1. D022 NbPd$_{3}$ (I4/mmm), -0.8% isotropic strain within the (100) plane: vdW-DF-C09 density of states within about 0.2 eV of the Fermi level 0.487 states/eV per atom, mean Fermi velocity 4.520 10⁵ m/s
2. CoPtNi$_{2}$Al$_{4}$ (I4/mmm): PBEsol density of states within about 0.2 eV of the Fermi level 0.524 states/eV per atom, spin polarisation near the Fermi level -21.42 %, largest spin moment on one atom 0.721 μB
3. rock-salt TiN (Fm-3m): SCAN density of states within about 0.2 eV of the Fermi level 0.396 states/eV per atom, mean Fermi velocity 7.467 10⁵ m/s
4. TiVSi$_{2}$ (R-3m), fixed TiTaSi$_{2}$ cell: PBE density of states within about 0.2 eV of the Fermi level 0.773 states/eV per atom, mean Fermi velocity 2.543 10⁵ m/s